Simulation summary

According to HSE, copper indium diselenide (CuInSe2) (R-3m) (biaxially strained by +1.5% in the (0001) plane) has a calculated Eg of 0.00 eV. In experiments on unstrained CuInSe2 (chalcopyrite, I-42d), the band gap is 1.02 eV.
According to rVV10, PtTi (Pnma) has a calculated Eg of 0.00 eV.
According to r²SCAN, the potassium lithium hafnium sulfide K2Li2HfS4 (C2/m) (applied [010]–[001] shear of +2.25%) has a calculated Eg of 1.85 eV.
According to optB88-vdW, Ti2NbSnS8 (P2/m) (on the lattice of Hf2NbSnS8) has a calculated Eg of 0.00 eV.
According to r²SCAN, SO2 (Aea2) has a calculated Eg of 2.85 eV.
At the HISS level, beryllium selenide (BeSe) (P63/mmc) (6 GPa) shows a calculated Eg of 1.27 eV. Experimentally, BeSe (F-43m) at ambient pressure has a band gap of 4.0 eV.
At the rMS-RPBEl level, the strontium dysprosium bismuth oxide Sr2DyBiO6 (Fm-3m) (4 GPa) shows a calculated Eg of 0.00 eV.
According to r2SCAN0, ordered Mg0.25Cd0.75O (Cmmm) (chemically ordered, P2/m) has a calculated Eg of 2.40 eV.
According to HSE, the Sc-Pt compound ScPt7 (Fm-3m) has a calculated Eg of 0.00 eV.
At the GW (G0W0@r2SCAN) level, the calcium sodium iodide CaNa2I4 (C2/m) shows a calculated Eg of 5.95 eV.
According to sX-LDA, the lead hafnium sulfide PbHfS3 (R-3c) has a calculated Eg of 1.47 eV.
According to HSE, ordered Hf0.5Ti0.5O2 (P-421m) (+1% biaxial strain in (001), no Poisson relaxation) has a calculated Eg of 3.83 eV. Measurements on Hf0.5Ti0.5O2 (orthorhombic, Pbcn) find an optical gap of 3.42 eV (nanostructure, nanocrystalline sputtered film, allowed indirect transition, optical transmission).
At the HSE12s level, ordered Si0.5Sn0.5 (P4122) (applied [100]–[001] shear of +3.6%) shows a calculated Eg of 0.21 eV.
According to HSE, Cr3Co4Sn2 (P-3m1) (remark: not the ground state) has a calculated Eg of 0.00 eV.
At the vdW-DF-cx level, the Co-Cu-Al compound Co3CuAl4 (Pmmm) (at the lattice parameters of Rh3CuAl4) shows a calculated Eg of 0.00 eV.
At the SCAN level, the W-Mn-Co compound W2Mn3Co (R-3m) shows a calculated Eg of 0.00 eV.